Within r2SCAN, the (10-10) surface of MgCdInAsSe2 in P63mc is found to have a surface energy of 0.45 J/m2.

Within r2SCAN, a LuNdO6Sc2(210) slab in #26 is found to have a surface energy of 1.55 J/m2.

The (10-2) surface of Cs5SiBiAs2 in P21/m was studied in r2SCAN, where its surface energy equals 0.18 J/m2.

Within r2SCAN+rVV10, a SeTe(011) slab in #1 is found to have a surface energy of 0.27 J/m2.

The (132) surface of Zr3GeO in Cmcm was studied in r2SCAN, where its surface energy equals 1.78 J/m2.

an AsGeO6Y(11-1) slab in #11 was studied in r2SCAN, where its surface energy equals 0.81 J/m2.

Within r2SCAN, the (311) surface of TaReB in Pmma is found to have a surface energy of 3.35 J/m2.

a MgRhScSn(100) slab in #216 was studied in PBEsol (remark: may be polar), where its surface energy equals 1.26 J/m2.

a La3Lu5Pd4(010) slab in #6 was studied in r2SCAN, where its surface energy equals 1.07 J/m2.

Within r2SCAN, an O6Pt2Sn(10-1) slab in #14 is found to have a surface energy of 1.84 J/m2.

an ordered Ga0.5Al0.5Ge0.5Si0.5As(21-30) slab in #186 was studied in r2SCAN+rVV10, where its surface energy equals 1.12 J/m2.

Within r2SCAN+rVV10, the (01-18) surface of NaLa2BiSeS in R3m is found to have a surface energy of 0.51 J/m2.

The (31-42) surface of NF3 in R3m was studied in r2SCAN+rVV10, where its surface energy equals 0.08 J/m2.

Within r2SCAN, the (101) surface of Nb3VO8 in P-4m2 is found to have a surface energy of 0.95 J/m2.

a NRhRuY4Zr(30-1) slab in #5 was studied in PBEsol, where its surface energy equals 1.42 J/m2.

Within r2SCAN, a CuO4Rb2V(120) slab in #31 (remark: perhaps lowered by a distortion) is found to have a surface energy of 0.16 J/m2.

Within r2SCAN+rVV10, a CdCu2Se2SiTe2(001) slab in #42 (remark: may be polar) is found to have a surface energy of 0.96 J/m2.

Within r2SCAN, the (110) surface of RaZnCl2F2 in Cmc21 is found to have a surface energy of 0.25 J/m2.

Within r2SCAN, an Al2AsLiS2(001) slab in #119 (remark: may be polar) is found to have a surface energy of 1.33 J/m2.

The (11-1) surface of Hg2Cd2GeS6 in Cc was studied in r2SCAN+rVV10 (remark: may be polar), where its surface energy equals 0.48 J/m2.

Within r2SCAN, the (001) surface of Ba3Nb2O7 in I4/mmm is found to have a surface energy of 0.51 J/m2.

The (10-12) surface of ScS in P-6m2 was studied in r2SCAN, where its surface energy equals 0.94 J/m2.

Within r2SCAN, an O23Zr12(20-1) slab in #1 is found to have a surface energy of 1.16 J/m2.

a B4NiSm(111) slab in #55 (nonmagnetic calculation) was studied in r2SCAN, where its surface energy equals 1.97 J/m2.